Calculated properties

Ta2CuCS2 [P3m1] by TPSS → atomic volume 14.7 Å^3/atom
CaZnGa4O8 [F-43m, #216] by LDA (VWN) (remark: doubtful) → reciprocal of the direction-averaged inverse hole effective mass 3.851 mₑ